Simulation summary

RPBE ΔSCF on r2SCAN+rVV10 geometries predicts that a Cl atom (in Cl3Ti; bonded to Ti) of reacted TiCl4 (split into Cl3Ti (on O and Ru) and Cl (on Ru)) on (2×2)-O_hcp/Ru(0001) at θ_O = 0.25 (coverage 0.99 per nm²) (remark: not checked against measurements; other products may be lower) has a core-level Cl 2p3/2 binding-energy shift (relative to Cl bonded to Ti in gaseous TiCl4, after adding the adsorbate-free surface's work function) of -2.75 eV. PBEsol ΔSCF on r2SCAN+rVV10 geometries gives a Cl atom (in Cl3HOTa; bonded to Ta) of the adsorbed product of the step O-TaCl4* + H2O → O-TaCl3(OH)* + HCl (earlier: TaCl5 binds at O-H and loses Cl as HCl) on amorphous InGaZnO₄ with 6.9 OH groups/nm² (coverage 0.86 per nm²) (remark: not checked against measurements; one small patch, and a learned potential made the glass; the surface is metastable, as it has a lower form; the product may have lower forms) a core-level Cl 2p3/2 binding-energy shift (relative to Cl bonded to Ta in gaseous TaCl5, the mean over its unlike such atoms) of -1.99 eV.